First-principles data

amorphous indium gallium oxide with an atomic In:Ga ratio of 1:2, O atom (bonded to 1 In and 2 Ga; 2.67 Å from the defect) at an O vacancy (charge 0; the missing O was bonded to 3 Ga; nearest metals Ga at 1.4 Å, Ga at 1.6 Å, Ga at 2.3 Å, In at 3.2 Å and In at 3.7 Å) by HSE06 on r2SCAN geometries (remark: such values missed their lab check; a learned potential made the glass; includes a lasting rearrangement of the glass) → ¹⁷O quadrupolar coupling constant C_Q 5.46 MHz
amorphous Ga-Zn oxide (Ga:Zn = 1:1), O atom (bonded to 1 Ga and 2 Zn; to 2 Ga and 1 Zn without the defect; 2.79 Å from the defect) at interstitial H (charge -1; as H on metal; nearest metals Ga at 1.6 Å, Ga at 2.5 Å, Zn at 2.7 Å, Ga at 2.8 Å and Zn at 3.0 Å) by r²SCAN (remark: such values missed their lab check; a learned potential made the glass; usually not the lowest form at this charge; includes a lasting rearrangement of the glass) → ¹⁷O quadrupolar coupling constant C_Q -5.11 MHz, quadrupolar asymmetry 0.50
amorphous oxide with a metal composition of In:Ga:Zn = 1:2:1, O atom (bonded to 2 In and 1 Ga; 2.51 Å from the defect) at an O vacancy (charge +2; the missing O was bonded to 1 In, 1 Ga and 2 Zn; nearest metals Ga at 2.5 Å, In at 2.6 Å, Zn at 2.6 Å, Zn at 3.4 Å and Ga at 3.5 Å) by LAK on r2SCAN geometries (remark: such values missed their lab check; a learned potential made the glass) → ¹⁷O quadrupolar coupling constant C_Q 5.57 MHz
amorphous indium gallium oxide with an atomic In:Ga ratio of 1:5, O atom (bonded to 3 Ga; 3.60 Å from the defect) at interstitial H (charge +1; as a hydroxyl; nearest metals Ga at 2.3 Å, In at 2.6 Å, Ga at 2.7 Å, In at 2.9 Å and In at 2.9 Å) by r²SCAN (remark: such values missed their lab check; a learned potential made the glass) → ¹⁷O quadrupolar coupling constant C_Q 6.12 MHz, quadrupolar asymmetry 0.12
Ga2O3 in the amorphous state, O atom (bonded to 3 Ga; 3.73 Å from the defect) at interstitial H (charge -1; as H on metal; nearest metals Ga at 1.6 Å, Ga at 2.8 Å, Ga at 2.9 Å, Ga at 3.0 Å and Ga at 3.2 Å) by HSE06 on r2SCAN geometries (remark: such values missed their lab check; a learned potential made the glass; usually not the lowest form at this charge) → ¹⁷O quadrupolar coupling constant C_Q 4.18 MHz
amorphous indium gallium oxide with an atomic In:Ga ratio of 2:1, O atom (bonded to 4 In at 2.07 to 2.46 Å), quenched, defect-free, sample ID 7 by r2SCAN with semicore states (remark: such values missed their lab check; a learned potential made the glass) → ¹⁷O quadrupolar coupling constant C_Q 1.99 MHz
amorphous oxide with a metal composition of In:Ga:Zn = 3:2:1, O atom (bonded to 2 In and 2 Ga; 3.83 Å from the defect) at an O vacancy (charge +2; the missing O was bonded to 1 In and 2 Ga; nearest metals In at 2.2 Å, Ga at 2.4 Å, Ga at 3.2 Å, In at 3.7 Å and Ga at 3.8 Å) by LAK on r2SCAN geometries (remark: such values missed their lab check; a learned potential made the glass) → ¹⁷O quadrupolar coupling constant C_Q 2.89 MHz
amorphous gallium zinc oxide with an atomic Ga:Zn ratio of 5:1, O atom (bonded to 2 Ga and 1 Zn at 1.87 to 1.96 Å), quenched, defect-free, sample ID 5 by LAK on r2SCAN geometries (remark: such values missed their lab check; a learned potential made the glass; the sign means little, as η is near 1) → ¹⁷O quadrupolar coupling constant C_Q -3.64 MHz
amorphous Ga-Zn oxide (Ga:Zn = 1:2), O atom (bonded to 2 Ga and 1 Zn; 2.78 Å from the defect) at an O vacancy holding two H (charge 0; as two H on metals; the missing O was bonded to 2 Ga and 1 Zn; nearest metals Zn at 1.7 Å, Ga at 2.3 Å, Ga at 2.3 Å, Zn at 3.4 Å and Ga at 3.4 Å) by HSE06 on r2SCAN geometries (remark: such values missed their lab check; a learned potential made the glass) → ¹⁷O quadrupolar coupling constant C_Q 5.15 MHz
amorphous Ga-Zn oxide (Ga:Zn = 2:1), O atom (bonded to 1 Ga and 2 Zn; to 1 Ga and 3 Zn without the defect; 3.19 Å from the defect) at interstitial H (charge -1; as a hydroxyl; nearest metals Ga at 2.4 Å, Zn at 2.5 Å, Zn at 3.1 Å, Ga at 3.1 Å and Zn at 3.2 Å) by r²SCAN (remark: such values missed their lab check; a learned potential made the glass; it may ionize in a larger cell; metals trap two of the electrons) → ¹⁷O quadrupolar coupling constant C_Q 4.91 MHz, quadrupolar asymmetry 0.53
amorphous oxide with a metal composition of In:Ga:Zn = 4:2:3, O atom (bonded to 3 In and 1 Zn; 2.51 Å from the defect) at an O vacancy holding one H (charge -1; as H on metal; the missing O was bonded to 1 In, 1 Ga and 2 Zn; nearest metals Zn at 1.6 Å, Ga at 1.7 Å, Zn at 2.0 Å, In at 2.6 Å and Zn at 3.2 Å) by HSE06 on r2SCAN geometries (remark: such values missed their lab check; a learned potential made the glass; it may ionize in a larger cell; metals trap two of the electrons, and in HSE06 such forms are almost never as stable as charge +1) → ¹⁷O quadrupolar coupling constant C_Q 2.03 MHz
amorphous InGaZnO4 (cooled at 270 K/ps), O atom (bonded to 1 In and 2 Ga; 3.25 Å from the defect) at an O vacancy with one H 2.7 Å away (charge -1; as H on metal; the missing O was bonded to 1 In, 1 Ga and 1 Zn; the metals nearest to the vacant site are In at 1.3 Å, Ga at 1.6 Å, Zn at 2.7 Å, In at 3.1 Å and Ga at 3.4 Å) by HSE06 on r2SCAN geometries (remark: such values missed their lab check; a learned potential made the glass; metals trap two of the electrons, and in HSE06 such forms are almost never as stable as charge +1) → ¹⁷O quadrupolar coupling constant C_Q 5.59 MHz